At the r2SCAN+rVV10 level, Rb2ZrBr4F2 (C2/m) shows an EFG Vzz (Rb) of 1.12 ×10²¹ V/m², an asymmetry parameter η of the Rb EFG tensor of 0.36, a magnitude of CQ(Rb) of 3.61 MHz, a highest nuclear quadrupole resonance frequency of rubidium of 1.84 MHz, an EFG Vzz (Zr) of -18.5 ×10²¹ V/m² and an asymmetry parameter η of the Zr EFG tensor of 0.03.
At the r2SCAN+rVV10 level, CaGa2Te4 (Cccm) shows a 11 component of the elastic stiffness tensor in Voigt notation of 79.3 GPa, a 12 component of the elastic stiffness tensor in Voigt notation of 16.8 GPa, a 13 component of the elastic stiffness tensor in Voigt notation of 15.0 GPa, a 22 component of the elastic stiffness tensor in Voigt notation of 55.3 GPa, a 23 component of the elastic stiffness tensor in Voigt notation of 13.5 GPa and a 33 component of the elastic stiffness tensor in Voigt notation of 58.5 GPa.
According to r2SCAN, KCoCdH6 (P312) has an electron DOS mass mde of 2.2 m_e, a Nc at 300 K of 8.1e+19 per cm³, an energy difference between the first and second conduction bands of 1.55 eV, a hole effective mass of 31 m_e, a density of states effective mass of holes of 34 m_e and a valence band effective density of states Nv at 300 K of 5e+21 per cm³.
At the r2SCAN level, PtAu (R-3m) shows a bulk modulus B of 210 GPa.
According to r2SCAN, Ni4S (P-421c) has an imaginary dielectric function ε2 (interband only) at 0.5 eV of 90, an imaginary dielectric function ε2 (interband only) at 0.75 eV of 54, an imaginary dielectric function ε2 (interband only) at 1 eV of 38, an imaginary dielectric function ε2 (interband only) at 1.25 eV of 22, an imaginary dielectric function ε2 (interband only) at 1.5 eV of 18 and an imaginary dielectric function ε2 (interband only) at 2 eV of 19.
According to r2SCAN, CuHg2BS4 (I-4) has an occupied S 3p band centre relative to the VBM of -3.84 eV.
According to r2SCAN, Ca2Y2Rh3 (R-3m) has an absorption cross section per particle volume (C_abs/V) for a small sphere immersed in water, 400 to 700 nm of 27 μm²/μm³ and an absorption cross section per particle volume (C_abs/V) for a small sphere immersed in water, 700 to 1350 nm of 5.4 μm²/μm³.
According to r2SCAN, ordered HfSb0.25As0.25P0.5 (P-6m2) has an EFG Vzz (Sb) of -2.31 ×10²¹ V/m², an asymmetry parameter η of the Sb EFG tensor of 0.00, a magnitude of CQ(Sb) of 30.4 MHz, a highest nuclear quadrupole resonance frequency of antimony of 9.11 MHz, an EFG Vzz (As) of -1.26 ×10²¹ V/m² and an asymmetry parameter η of the As EFG tensor of 0.00.
At the r2SCAN+U+rVV10 level, KHgCrCl6 (P-31c) shows a magnitude of ms(Cr) with SOC of 2.74 μ_B.
According to r2SCAN, La4Ni2Rh (Fdd2) has an enthalpy of formation of -0.39 eV/atom.
According to r2SCAN+rVV10 shifted to the HSE06 gap, La2HgS4 (C2/m) has a refractive index at 589 nm in a direction 60° from the a axis of 2.39, a refractive index n along [010] at λ = 589 nm of 2.41 and a refractive index at 589 nm at 29° to the c axis of 2.73.
At the r2SCAN level, Fe4NiPd3 (C2/m) shows a calculated bandgap of 0.00 eV.